First-principles data

DFT-r2SCAN gives GaIn4Sr in Cmcm, orthorhombic an interband ε_2 at 3 eV of 11 and an interband ε_2 at 5 eV of 2.4.
DFT-r2SCAN gives Al4MgLa in P6/mmm, hexagonal a spectral reflectance R(λ) at 450 nm of 63 %, a spectral reflectance R(λ) at 550 nm of 64 %, a spectral reflectance R(λ) at 633 nm of 66 % and a spectral reflectance R(λ) at 650 nm of 67 %.
DFT-r2SCAN gives Rh8ScY3 in R3m, rhombohedral a closest Rh–Rh contact distance of 2.61 Å, a closest Y–Rh contact distance of 3.03 Å and a closest Sc–Rh contact distance of 3.04 Å.
DFT-r2SCAN predicts that Sn2Sc13 in P-1, triclinic has a Bader volume averaged over Sc sites of 21.1 Å³ and a Bader volume averaged over Sn sites of 41.2 Å³.
r²SCAN shifted to the HSE06 gap predicts that V2PaLaO8 in I-4, tetragonal has a refractive index perpendicular to the c axis at 589 nm of 3.69 and a refractive index n in the crystallographic c direction at λ = 589 nm of 2.91.
DFT-r2SCAN predicts that Ti6CrS12 in C2/m, monoclinic has a number of electrons in occupied 3d states per Cr atom of 4.8, a centre of gravity of the occupied Cr 3d states with respect to the Fermi energy of -2.91 eV, a number of electrons in occupied 3d states per Ti atom of 2.7, a centre of gravity of the occupied Ti 3d states with respect to the Fermi energy of -3.54 eV, a number of electrons in occupied 3p states per S atom of 4.6 and a centre of gravity of the occupied S 3p states with respect to the Fermi energy of -3.74 eV.
DFT-r2SCAN predicts that Np2AsN2 in P-3m1, trigonal has a C_abs/V of a small sphere in water (400–700 nm) of 14 μm²/μm³ and a C_abs/V of a small sphere in water (700–1350 nm) of 4.8 μm²/μm³.
r²SCAN+rVV10 predicts that GaLa3I3 in I4132, cubic has a C_abs/V of a small sphere in water (400–700 nm) of 16 μm²/μm³ and a C_abs/V of a small sphere in water (700–1350 nm) of 9.6 μm²/μm³.
In the lab, PbI2 (2H, P-3m1) shows an electronic permittivity of 6.1 (in the basal plane). In the lab, PbI2 (P-3m1) shows a refractive index of 2.7. r²SCAN+rVV10 shifted to the HSE06 gap gives 12R-PbI2 in R-3m, rhombohedral a RI (long-wavelength limit) of 2.45, a high-frequency relative permittivity of 6.02, a n(589 nm) of 2.65, a long-wavelength birefringence of 0.041, a birefringence at a wavelength of 589 nm of 0.059 and a V-number of 9.8.
r²SCAN+U predicts that CrNa4O4 in P-1, triclinic has a Θ_CW of 1.8 K.
DFT-r2SCAN gives PbYH in P-6m2, hexagonal an orbital-resolved DOS at E_F for Y 4d (eV⁻¹ per Y atom) of 0.29, an orbital-resolved DOS at E_F for Pb 6s (eV⁻¹ per Pb atom) of 0.016, an orbital-resolved DOS at E_F for Pb 6p (eV⁻¹ per Pb atom) of 0.34 and an orbital-resolved DOS at E_F for H 1s (eV⁻¹ per H atom) of 0.005.
r²SCAN+U gives CaMn3P4O14 in P21/c, monoclinic a calculated direct band gap of 4.36 eV.